Calculated properties

According to vdW-DF3-opt2, monoclinic GaBAl<sub>4</sub>N<sub>6</sub> (Cm, #8) has a calculated band gap of 3.04 eV.